Calculated properties

α-cristobalite SiO2(101) with a single-silanol density of 4.9 nm⁻², band of the antisymmetric deformation of CH3 bonded to Si (6 modes per cell) at the reacting site before the step O-SiMe3* + ZnEt2 → O-ZnEt* + SiMe3Et (earlier: SiMe3(NMe2) binds at O-H and loses NMe2 as HNMe2), supercell cross-section 1.6 nm²
functional: rev-vdW-DF2
remark: not checked against measurements
infrared intensity (per cell, field normal to the surface): 8.7 km/mol